gaseous SnCl3(OCH2CF3) (name: trichloro(2,2,2-trifluoroethoxo)tin) was studied in ωB97M-V without VV10//ωB97X-D3(BJ), where its dipole moment equals 1.52 D.
Within r2SCAN+rVV10, the reaction C2H4(g) → C2H4* (addition to dangling bonds; one C atom bonds to each site) at the two atoms of one dimer (bare Ge and bare Ge) on clean Ge(001)-2×1 (2.56 nm² cell) (remark: this method missed its lab check on barriers) is found to have an activation barrier (from the adsorbed state) of 0.31 eV, a transition-state energy (relative to the separated reactants) of -0.44 eV and a reverse barrier of 0.99 eV.
Vacancy-assisted Cu migration in V2AlC (P6_3/mmc) (replacing aluminum, with an aluminum-site vacancy as its partner) was studied in PBEsol on r2SCAN geometries (remark: the same calculation in r2SCAN missed its lab check; diffusion in real samples may be far faster), where its activation energy of diffusion with equilibrium vacancies (against bulk Al) equals 3.88 eV.
Interstitial Ti in alpha-Si3N4 (P31c) was studied in r2SCAN with HSE06 band edges (remark: a lower state may be missing), where its zero phonon line (hole capture at charge +1) equals 3.67 eV, its relaxation energy (hole capture at charge +1) equals 0.63 eV, its mean phonon energy (hole capture at charge +1) equals 85 meV, its lower bound on the Huang Rhys factor (hole capture at charge +1) equals 7.4, its classical barrier to nonradiative capture (hole capture at charge +1) equals 3.70 eV and its emission width at 300 K (hole capture at charge +1) equals 0.56 eV.
the gas-phase ion-pair formation e⁻ + Fe(OH)(Me-amd) → Fe(OH)⁺ + Me-amd⁻ + e⁻ (Me-amd: N,N'-dimethylacetamidinato) was studied in B2GP-PLYP-D3(BJ)//ωB97X-D3(BJ) (remark: not checked against measurements), where its thermochemical threshold energy at 0 K equals 10.03 eV.
A Zn atom (bonded to 3 O and 1 H; to 4 O without the defect; 1.78 Å from the defect) at an O vacancy holding two H (charge 0; as two H on metals; the missing O was bonded to 1 In, 1 Ga and 2 Zn; nearest metals Ga at 1.8 Å, Zn at 1.8 Å, Zn at 2.5 Å, In at 2.9 Å and Zn at 3.5 Å) in amorphous InGaZnO_x (In/Ga/Zn molar ratio 1/3/6) was studied in LAK on r2SCAN geometries (remark: such values missed their lab check; a learned potential made the glass; includes a lasting rearrangement of the glass), where its quadrupole coupling C_Q of ⁶⁷Zn equals 25.6 MHz.
Within LAK on r2SCAN geometries, an O atom (bonded to 1 In, 1 Ga and 2 Zn at 1.91 to 2.08 Å) in amorphous InGaZnO_x (In/Ga/Zn molar ratio 2/2/1) (defect-free, melt-quenched sample 2) (remark: such values missed their lab check; a learned potential made the glass) is found to have a quadrupole coupling C_Q of ¹⁷O of -1.89 MHz.
Within PBEsol on rescaled r2SCAN geometries, N bound to the Pd vacancy in Pd2Si (P-62m) (lowest-energy Pd site) (remark: not checked against measurements) is found to have a log10 of the vacancies per host atom needed to trap half of the N (100 °C) of -7.0, a log10 of the vacancies per host atom needed to trap half of the N (400 °C) of -4.1 and a log10 of the vacancies per host atom needed to trap half of the N (800 °C) of -2.8.
the reaction WCl2(NH2)(g) + e⁻ → WCl(NH2)⁺(g) + Cl⁻(g) + e⁻ was studied in r2SCAN-D4//ωB97X-D3(BJ) (remark: not checked against measurements), where its thermochemical threshold energy at 0 K equals 8.31 eV.
Within ωB97M-V//ωB97X-D3(BJ), the gas-phase dissociation Pt(CO)2(NCMe) → Pt(CO)(NCMe) + CO (NCMe: acetonitrile) (remark: not checked against measurements) is found to have a bond dissociation energy at 0 K of 0.62 eV.
Within LAK on r2SCAN geometries, an O atom (bonded to 1 In and 2 Ga at 1.85 to 2.17 Å) in amorphous InGaZnO_x (In/Ga/Zn molar ratio 5/1/6) (defect-free, melt-quenched sample 2) (remark: such values missed their lab check; a learned potential made the glass) is found to have a quadrupole coupling C_Q of ¹⁷O of 3.31 MHz.
Si–O bond cleavage in the low-k organosilicate cluster model Si(CH3)(OH)2–OSiH3 by HF with HCl in aqueous solution (with 3 extra water molecules treated explicitly, 1 mol L⁻¹ preassembled etchant, via an associative pathway) was studied in PBE0-D3(BJ)/SMD//B3LYP-D4 (remark: this method missed its lab check; the change with temperature is unreliable), where its log10 of the Eyring rate per bond in s⁻¹ (80 °C, 1 mol/L of preassociated etchant) equals 1.8.
Within r2SCAN with HSE06 band edges, La on the Ga site in α-GaN is found to have a zero phonon line (electron capture at charge +1) of 2.87 eV, a relaxation energy (electron capture at charge +1) of 0.48 eV, a mean phonon energy (electron capture at charge +1) of 47 meV, a lower bound on the Huang Rhys factor (electron capture at charge +1) of 10.2, a classical barrier to nonradiative capture (electron capture at charge +1) of 2.94 eV and an emission width at 300 K (electron capture at charge +1) of 0.42 eV.
Within ωB97M-V without VV10//ωB97X-D3(BJ), gaseous Ag(MeCp) (name: (methylcyclopentadienyl)silver) is found to have a dipole moment of 4.22 D.
The etch step (*Ge)GeCl3 → *GeCl + GeCl2(g) (GeCl2 leaving; once the site has reacted with 2 Cl2) on Si0.5Ge0.5(100)-(2×1), with one Cl on each dimer atom (at a site where one Ge atom starts bonded to Cl at 2.17, Cl at 2.17, Cl at 2.18, Ge at 2.57 Å, 1.22 nm² cell) was studied in transition-state theory on HSE06-D3(BJ)//r2SCAN+rVV10 (remark: r2SCAN+rVV10 missed its lab check on barriers; a lower path may exist; includes the strain of a crowded layer; one random arrangement of the alloy), where its log10 of the rate constant of crossing the barrier in s⁻¹ (25 °C) equals 4.0, its log10 of the rate constant of crossing the barrier in s⁻¹ (250 °C) equals 8.0 and its log10 of the rate constant of crossing the barrier in s⁻¹ (600 °C) equals 10.1.
Within harmonic transition-state theory on RPBE//rev-vdW-DF2, *MoI2 → *MoI + *I over Mo(110) is found to have a log10 of the backward rate constant in s⁻¹ (300 °C, per site at unit coverages) of 7.8.
near-interface oxygen vacancy in a-HfO2/a-In2O3 (site with 1 Hf and 3 In neighbors in amorphous In2O3, 1.3 Å away from interface 1) was studied in TASK (remark: one site in one model; shallow levels aren't counted; a nearby site is lower; a lower state of another sort isn't counted; a lower structure may be missing), where its stable charge across the gap of amorphous In2O3 equals 2 e.
Within r2SCAN+rVV10, Mo(CO)6 on an otherwise clean Ni(111) surface (molecularly adsorbed at 1.20 per nm²) (remark: this method missed its lab check; at best metastable, as a reacted form is lower in r2SCAN+rVV10) is found to have an adsorption energy (negative if bound) of -2.83 eV.
The reaction O-H* + Hf(MeCp)2Me2 → O-Hf(MeCp)2Me* + CH4 (Hf(MeCp)2Me2 = dimethylbis(methylcyclopentadienyl)hafnium) at a full inhibitor layer of acetic acid (bound by AcOH + OH* → C2H3O2* + H2O; 3.4 per nm²), less one molecule per cell, on a-SiO2 (4.1 OH/nm²) (in-plane cell area 1.45 nm²) was studied in r2SCAN+rVV10 (remark: not checked against measurements; one patch of a glass that a learned potential made; the separated products may be too high; the slab has a lower form), where its reaction energy (from the separated reactants to the separated products) equals -2.13 eV.
Within r2SCAN+rVV10, one Cu atom on free-standing monolayer 1H-MoS2 with Re in place of one Mo (at the transition state for passing through) is found to have a distance from the sheet's mid-plane of 0.00 Å, a Bader charge of Cu of 0.32 e, a Hirshfeld moment of Cu of 0.00 μB, a net spin moment of 0 μB, a shortest Cu-Re distance of 2.23 Å and a shortest Cu-Mo distance of 2.25 Å.
the gas-phase dissociation BH(NMe3)⁺ → B(NMe3)⁺ + H was studied in ωB97M-V//ωB97X-D3(BJ) (remark: not checked against measurements), where its dissociation energy at 0 K equals 3.04 eV.
An inhibitor layer of 2,2,6,6-tetramethyl-3,5-heptanedione (enol) (bound by Hthd → C11H19O2* + ½ H2) on clean (111) surface of copper (in-plane cell area 1.48 nm²) was studied in RPBE//r2SCAN+rVV10 (remark: r2SCAN+rVV10 missed its lab check on layers' densities and losses), where its reaction energy per added molecule (from 0 to 0.7 per nm²) equals 1.52 eV, its reaction energy per added molecule (from 0.7 to 1.3 per nm²) equals 1.78 eV and its reaction energy per added molecule (from 1.3 to 2 per nm²) equals 4.74 eV.
Vacancy-assisted Na migration in W (Im-3m) (replacing tungsten, with a tungsten-site vacancy as its partner) was studied in r²SCAN (remark: this method missed its lab check on differences between solutes), where its activation energy of diffusion with equilibrium vacancies equals 5.15 eV and its activation energy of diffusion at a fixed vacancy concentration equals 1.54 eV.
the product complex of the gas-phase ligand exchange Ir(acac)(cod) + AlH3 → IrH(cod) + AlH2(acac) (singlet; acac: acetylacetonate, cod: 1,5-cyclooctadiene) was studied in PW6B95-D3(BJ)//ωB97X-D3(BJ) (remark: not checked against measurements), where its enthalpy at 298 K relative to the separated reactants equals -296.0 kJ/mol.
CH3NNH adsorbed on Pt(111) was studied in detailed balance with unit sticking on rev-vdW-DF2 (remark: this method missed its lab check on binding energies), where its log10 of the desorption rate constant in s⁻¹ (200 °C) equals 0.3, its log10 of the desorption rate constant in s⁻¹ (300 °C) equals 3.2 and its log10 of the desorption rate constant in s⁻¹ (400 °C) equals 5.2.
Al0.67Sc0.33N with 4.17% cation-site Lu doping in the layered-hexagonal (h-BN-type) phase, layers held planar (unstressed, disorder represented by a single Al30Sc16Lu2N48 quasirandom cell) was studied in HSE06 on r2SCAN+rVV10 geometries (remark: this method missed its lab check), where its calculated band gap (counting any defect levels) equals 2.53 eV.
Within r²SCAN, an O atom (bonded to 1 Ga and 3 Zn; 2.82 Å from the defect) at an O vacancy (charge 0; the missing O was bonded to 1 In, 1 Ga and 2 Zn; nearest metals Ga at 1.4 Å, Zn at 1.4 Å, In at 2.5 Å, Zn at 2.7 Å and Zn at 3.4 Å) in amorphous InGaZnO_x (In/Ga/Zn molar ratio 1/3/2) (remark: not checked against measurements; a learned potential made the glass; with the core hole its sign may differ) is found to have an initial-state O 1s binding-energy shift (relative to its element's mean in the defect-free film) of 0.33 eV and an initial-state O 1s binding-energy shift (relative to the same atom without the defect) of -0.01 eV.
the gas-phase bond fission of GaOCl yielding GaO + Cl was studied in PBE0-D3(BJ)//ωB97X-D3(BJ) (remark: not checked against measurements), where its bond dissociation energy at 0 K equals 3.63 eV.
A C atom (in C3H9Si; bonded to 3 H and Si; one of 3 alike) of the adsorbed product of the step O-H* + SiMe3(NMe2) → O-SiMe3* + HNMe2 on TiN(111), with a full layer of O in the places of the next N, and H on one O in three (coverage 1.08 per nm²) was studied in RPBE ΔSCF on r2SCAN+rVV10 geometries (remark: its lab check passed, but had no case like this; an idealized termination; the product may have lower forms; the hole is probably overscreened in this small cell), where its core-level C 1s binding energy (from the Fermi level, calibrated to one measured line) equals 284.52 eV.
Within HISS, near-interface Sn_Ga in an a-HfO2/a-InGa3Zn2O8 stack (1.4 Å from interface 1 on the amorphous InGa3Zn2O8 side) (remark: one site in one model; shallow levels aren't counted; includes a wider rearrangement of the stack) is found to have a stable charge across the gap of amorphous InGa3Zn2O8 of 1 e.
Within rev-vdW-DF2, adsorbed cyclo[C(CH(CH3)2)CH(O)CHC(CH2)CHCH] on the Ru(0001) surface is found to have a net Bader charge on the adsorbate of -0.91 e, a work function change on adsorption (one adsorbate per 1.59 nm²) of -0.76 eV and a highest harmonic wavenumber of the adsorbate of 3050 cm-1.
Within ωB97M-V//ωB97X-D3(BJ), the gas-phase dissociation InHEt2⁺ → InHEt + C2H5⁺ (remark: not checked against measurements) is found to have a dissociation energy at 0 K of 2.69 eV.